Formula  System  Method  Remark  Coverage-induced change in adsorption energy from the clean surface (positive if weaker) [eV]
N<sub>2</sub>H<sub>4</sub>/Rh(111) with 1.9 EtCp nm⁻² preadsorbed  supercell area of 1.57 nm²  r²SCAN+rVV10//rev-vdW-DF2  the same calculation in rev-vdW-DF2 missed its lab check on clean surfaces; the slab's lower magnetic state isn't used; the clean surface's cell may differ in width  0.56
CH2 adsorbed on Ru(0001) precovered with 1.9 (Cp) per nm²  1.59 nm² cell  rev-vdW-DF2  this method missed its lab check on clean surfaces; the clean surface's cell may differ in width  0.10
NiCp(NO) adsorbed on Al/Ni-terminated NiAl(110) precovered with 3.0 (Cp) per nm²  supercell area of 1.64 nm²  optB88-vdW//rev-vdW-DF2  the same calculation in rev-vdW-DF2 missed its lab check on clean surfaces; the clean surface's cell may differ in width  0.30
Ru(Me-amd)2(CO)2 adsorbed on Al-terminated RuAl(100) precovered with 4.3 C2H5 per nm²  1.61 nm² cell, Me-amd: N,N'-dimethylacetamidinate  r²SCAN+rVV10//rev-vdW-DF2  the same calculation in rev-vdW-DF2 missed its lab check on clean surfaces; it binds differently on the clean surface  1.09
CH<sub>3</sub> adsorbed on the Ir(111) surface with 1.9 preadsorbed Cp ligands per nm²  supercell area of 1.61 nm²  rev-vdW-DF2  this method missed its lab check on clean surfaces; the layer has a lower arrangement that the search missed; the clean surface's cell may differ in width  0.07
SiH<sub>2</sub>Cl<sub>2</sub> on the Si-terminated (10-12) surface of TaSi<sub>2</sub> precovered with 6.5 I/nm²  supercell area of 1.53 nm²  optB88-vdW//rev-vdW-DF2  the same calculation in rev-vdW-DF2 missed its lab check on clean surfaces; the surface itself rearranges; an adsorbed state may be short-lived; it may split as it lands; the search may have missed a lower arrangement of the layer; it binds differently on the clean surface  0.32
SiHI2 adsorbed on Co/Si-terminated CoSi(100) precovered with 3.2 Me-amd per nm²  1.56 nm² cell, Me-amd: N,N'-dimethylacetamidinate  optB88-vdW//rev-vdW-DF2  the same calculation in rev-vdW-DF2 missed its lab check on clean surfaces; the layer has a lower arrangement that the search missed; the clean surface's cell may differ in width  1.07
SiH<sub>2</sub>I adsorbate on tetragonal WSi<sub>2</sub>(112) (Si termination) precovered with CH<sub>3</sub> at 4.8 nm⁻²  supercell area of 1.24 nm²  rev-vdW-DF2  this method missed its lab check on clean surfaces; the surface itself rearranges; an adsorbed state may be short-lived  0.57
MoI4 adsorbed on Si-terminated Mo3Si(110) precovered with 5.9 I per nm²  1.35 nm² cell  rev-vdW-DF2  this method missed its lab check on clean surfaces; it may split as it lands; it binds differently on the clean surface  3.53
MoOF4 adsorbed on Mo(110) precovered with 10.7 Si per nm²  1.12 nm² cell  rev-vdW-DF2  this method missed its lab check on clean surfaces; it may split as it lands; it binds differently on the clean surface  2.79
Ni(cyclo[CCHCHCHCH])(NO) adsorbed on Ni-terminated δ-Ni2Si(100) (axes b < a < c) precovered with 15.3 Si per nm²  supercell area of 1.05 nm²  optB88-vdW//rev-vdW-DF2  the same calculation in rev-vdW-DF2 missed its lab check on clean surfaces; the surface itself rearranges; an adsorbed state may be short-lived; an adsorbate's ring lies on the surface, and has nearly left its metal; it binds differently on the clean surface  -1.01
MoI4 adsorbed on Si-terminated tetragonal MoSi2(112) precovered with 6.5 CH3 per nm²  1.24 nm² cell  optB88-vdW//rev-vdW-DF2  the same calculation in rev-vdW-DF2 missed its lab check on clean surfaces; the surface itself rearranges; an adsorbed state may be short-lived; it may split as it lands; the layer has a lower arrangement that the search missed; may include a further rebuilding of the surface; it binds differently on the clean surface  2.72